Computed values

| crystal | symmetry | case | functional | remark | result |
|---|---|---|---|---|---|
| the reaction Mo(PF2)* → Mo* + PF2* on Mo(110) | - | - | RPBE//rev-vdW-DF2 | this method puts whole depositions too far uphill | reaction energy at infinite separation of the adsorbed species -0.11 eV |
| ytterbium-doped HfO2 in the polar Pca2_1 phase, Yb on 12.5% of cation sites with compensating V_O on 3.12% of O sites | - | σ = 0, one Hf28Yb4O62 SQS supercell, coherent polarization reversal with polar/spacer layer exchange | LDA | not checked against measurements | transition-state energy for polarization switching, relative to the initial polar state 46.9 meV per formula unit; reaction energy of polarization switching, E_final − E_initial, without dopant rearrangement 41.0 meV per formula unit; ½ΔP on switching, c-axis component 44.3 μC/cm2 |
| the reaction Ru(chd)* → Ru(cyclo[CH2CHCHCHCHCH])* + H* on Al-terminated RuAl(100) | - | chd: 1,3-cyclohexadiene | harmonic transition-state theory on rev-vdW-DF2 | this method missed its lab check on barriers; the barrier may be too low, as DFT didn't follow the whole path | lg(k_fwd/s⁻¹) at 200 °C 8.1; lg(k_fwd/s⁻¹) at 300 °C 9.0; lg(k_fwd/s⁻¹) at 400 °C 9.6; 300 °C reverse rate constant per site at unit coverages, log10(k/s⁻¹) 9.8 |
| GeSi3 | P-4m2 | interstitial Zn, an ordered alloy | HSE06 | a lower state may be missing; this method missed its lab check | (+/0) donor level above the valence band 0.51 eV; (+/0) donor level below the conduction band 0.41 eV |